With r²SCAN, we obtain for I incorporated on the Te sublattice in CsAuCdTe2 [#12] (site fraction 1/12) a computed gap between filled and empty levels of 0.000 eV.